Calculated properties

| formula | space group | theory | elastic shear modulus [GPa] | Young's modulus (Y) [GPa] |
|---|---|---|---|---|
| Zr3TiO | Pm-3m | DFT-r2SCAN | 75 | 190 |
| Ho2MgHfO6 | P21/c | DFT-r2SCAN | 84.3 | 216 |
| WPt | P2/m | DFT-PBEsol | 108 | 289 |
| BeAl6As4Se4 | F-43m | r²SCAN+rVV10 | 40 | 100 |